First-principles data

Within r2SCAN on HSE06 geometries, the complex formed by a hafnium dopant on a zirconium site and a gallium dopant on a zirconium site (Hf(Zr)–Ga(Zr)) in baddeleyite (zirconium oxide) (charge 0, spin 1/2, about C1 symmetry, nucleus: Zr with 7 O at 2.05 to 2.29 Å, 2.29 Å from the atom with the most spin) (remark: a lower, rearranged state exists; the isotropic part is numerically unsure by about 3 MHz; the isotropic part lacks core polarization; in a test radical the isotropic part was over 25% off the all-electron value) is found to have an isotropic ⁹¹Zr hyperfine coupling a of 9.05 MHz.